r2SCAN+rVV10 gives the reaction Si-H + NH3 → Si-NH2 + H2 of one molecule with one Si-H bond in a-Si:H (10% H, H12Si108 cell) (at one 1.5 Å bond picked for a low transition state, with the attacked Si bonded to H at 1.50, Si at 2.32, Si at 2.36 and Si at 2.37 Å, and the leaving H to 1 Si, in the product) (remark: a learned potential made the glass) a r(Si_attacked–N_molecule) of 1.74 angstrom.